Computed values

1. SiO2 (amorphous, dried, strained exposed Si, 1.4 free OH/nm²), reaction RuCp2 → Ru(C5H5)* + C5H5* (opening one of the surface's Si-O bonds; RuCp2 = bis(cyclopentadienyl)ruthenium), 1.45 nm² cell, gas at 10 Pa: transition-state theory on r2SCAN+rVV10 (remark: this method missed its lab check on sticking probabilities; an unconfirmed saddle; one patch of a glass that a learned potential made; the slab has a lower form; with estimated vibrations) Arrhenius Ea of the reaction from the adsorbed state at 250 °C 1.01 eV, log10 of the prefactor of the reaction from the adsorbed state in s⁻¹ at 250 °C 12.1, log10 of the forward rate constant from the adsorbed state (s⁻¹) at 250 °C 2.4, log10 kr (reverse reaction, kr in s⁻¹) at 250 °C 9.9, lg(rf / s⁻¹) per site, reverse reaction excluded, T = 250 °C -2.7
2. clean (100) surface of TiN, reaction [C6H5S]* + Mo(CO)6 → [C6H5S]Mo(CO)5* + CO at a full inhibitor layer of benzenethiol (bound by PhSH → C6H5S* + ½ H2; 2.8 per nm²), less one molecule per cell,, 1.78 nm² cell, gas at 10 Pa: transition-state theory on optB88-vdW//r2SCAN+rVV10 (remark: not checked against measurements; its electronic state is in doubt; with estimated vibrations) Arrhenius Ea of the reaction from the adsorbed state at 250 °C 1.35 eV, log10 of the forward rate constant from the adsorbed state (s⁻¹) at 250 °C 0.0
3. clean Ru(10-10), reaction Ru(EtCp)2 → C14H17Ru* + H* (by C-H scission; Ru(EtCp)2 = bis(ethylcyclopentadienyl)ruthenium) at a full inhibitor layer of aniline (bound by aniline → C6H6N* + ½ H2; 3.3 per nm²), 0.92 nm² cell, gas at 10 Pa: transition-state theory on rev-vdW-DF2//r2SCAN+rVV10 (remark: not checked against measurements; crowded by its periodic images; its electronic state is in doubt; r2SCAN+rVV10's magnetism here may be an artefact; the inhibitors move aside, over an unknown barrier; with estimated vibrations) Arrhenius Ea of the reaction from the adsorbed state at 250 °C 1.93 eV, log10 of the forward rate constant from the adsorbed state (s⁻¹) at 250 °C -5.0
4. clean amorphous HfO2, reaction HfCp(NMe2)3 → Hf(C5H5)(NMe2)2* + NMe2* (HfCp(NMe2)3 = (cyclopentadienyl)tris(dimethylamido)hafnium), 1.19 nm² cell, gas at 10 Pa: transition-state theory on HSE06-D3(BJ)//r2SCAN+rVV10 (remark: r2SCAN+rVV10 missed its lab check on sticking probabilities; crowded by its periodic images; one patch of a glass that a learned potential made) Arrhenius Ea of the reaction from the adsorbed state at 250 °C 0.33 eV, log10 of the forward rate constant from the adsorbed state (s⁻¹) at 250 °C 10.5